First-principles data

RPBE predicts that ZrVC2 [R-3m] has a density of states N(E) averaged over approximately E_F ± 0.2 eV of 0.457 states/eV per atom and a ⟨v_F⟩ of 3.926 10⁵ m/s.
PBEsol gives L10 NiFe (under an applied pressure of 10 GPa) a density of states N(E) averaged over approximately E_F ± 0.2 eV of 0.612 states/eV per atom, a ⟨v_F⟩ of 4.797 10⁵ m/s, a spin polarisation in the vicinity of the Fermi level of -39.53 % and a maximum local spin moment of 2.598 μB. Experimentally, Fe0.5Ni0.5 (alloy, Fm-3m) at ambient pressure has an ordered moment of 2.6 μB (for Fe, neutron diffraction and magnetometry).
PBEsol gives Ta2SiN [P4/mmm] a V/N of 13.6 Å³/atom.
PBEsol gives Ba2CuTe3 [P-6] (under an applied pressure of 2 GPa) a volume change of -7.772 %.
WC gives zinc-blende AlAs [F-43m] (+1% biaxial strain in the (001) plane) a hole eff. mass (directional harmonic avg.) of 0.221 m_e, an energy relative to the unstrained structure of 1.464 meV per atom and a half-trace of the in-plane stress tensor (compression negative) of 1.040 GPa.
LDA gives Be2Zn3SeTe4 [Imm2] a theoretical band-gap energy of 1.55 eV.
LDA gives InBAl2As4 [Pm] (-2.4% strain applied along the [100] axis) a longest center-to-vertex distance in the In coordination polyhedron of 2.553 angstrom and an average Poisson strain of 0.848 %.
PBE predicts that NiCuSe2S2 [P2/m] (+2.25% shear strain between [010] and [100]) has a density of states N(E) averaged over approximately E_F ± 0.2 eV of 0.594 states/eV per atom, an energy relative to the unstrained structure of 0.342 meV per atom and a σ_shear of 0.245 GPa.
Stillinger-Weber (force field) predicts that ordered CdS0.5Se0.5 [P3m1] (+1% strain applied along the [11-20] axis) has an energy relative to the unstrained structure of 0.741 meV per atom and a uniaxial tensile stress (negative in compression) of 0.874 GPa.
PBEsol gives iron trigallide (FeGa3) [P42/mnm] (+2.4% isotropic strain within the (001) plane) (remark: doubtful: the gap is so narrow that the bands may be inverted) an effective mass of electrons of 0.99 m_e.
PET-MAD-S 1.6 (machine-learned potential) gives RbGaCuP2 [P-4m2] (remark: without LO-TO splitting) a top zone-centre optical mode of 321 cm^-1.
PBEsol+D3 gives Ga4B2N3As3 [Cm] (remark: doubtful: it includes the strain energy of another functional's geometry) a ΔE_f of -0.01 eV/atom.
r2SCAN gives NbAg [P4/nmm] a V/N of 17.9 Å³/atom.
PBEsol gives a 2D sheet of Bi2SSeTe (remark: without LO-TO splitting) a top zone-centre optical mode of 229 cm^-1.
PBE+D3(BJ) predicts that Ge2CO2 [I-4m2] (-2.4% biaxial strain in the (001) plane) has a unit-cell parameter a of 3.056 angstrom, a unit-cell edge length c of 12.84 angstrom, a theoretical density of 5.242 g/cm3, a mean nearest-neighbour (NN) spacing of 1.832 angstrom, a distance from oxygen to the closest atom in its first coordination shell of 1.809 angstrom and a longest center-to-vertex distance in the O coordination polyhedron of 1.809 angstrom.
CHGNet 0.3.0 (machine-learned potential) predicts that half-Heusler TiPtSn (+3% isotropic strain within the (001) plane) has an energy relative to the unstrained structure of 7.050 meV per atom and a half-trace of the in-plane stress tensor (compression negative) of 2.220 GPa.
PBEsol predicts that FeCoPtNi [Pmmm] (+0.75% strain applied along the [010] axis) has a longest center-to-vertex distance in the Ni coordination polyhedron of 2.592 angstrom and an average Poisson strain of -0.277 %.
PET-OMat-S (machine-learned potential) gives Sc3InAlN5 [R3m] (remark: without LO-TO splitting) a top zone-centre optical mode of 665 cm^-1.
r2SCAN predicts that ordered Sn0.5Ge0.25Si0.25 [C2/m] (+4.5% biaxial (100) strain at constant perpendicular cell length) has a theoretical band-gap energy of 0.00 eV.
PBEsol gives ordered Ge2.5Si0.5N4 [I-4] (+2% biaxial (001) strain at constant perpendicular cell length) an effective mass of electrons of 0.23 m_e.
LDA gives WCrN2 [P3m1] (on the lattice of WMoN2) (remark: doubtful) a density of states N(E) averaged over approximately E_F ± 0.2 eV of 0.585 states/eV per atom and a ⟨v_F⟩ of 2.293 10⁵ m/s.
PBEsol gives cesium strontium chloride (CsSrCl3) [Cm] (+0.75% strain applied along the [100] axis) (remark: doubtful) a longest center-to-vertex distance in the Cs coordination polyhedron of 4.347 angstrom.
PBE gives CuAu-ordered Ga2PAs [P-4m2] a lowest optical phonon frequency at Γ (imaginary shown as negative) of 88.67 cm^-1.
LDA+SOC gives AlB2-type ThAl2 (-1.2% strain applied along the [0001] axis) a density of states N(E) averaged over approximately E_F ± 0.2 eV of 0.237 states/eV per atom and a ⟨v_F⟩ of 4.216 10⁵ m/s.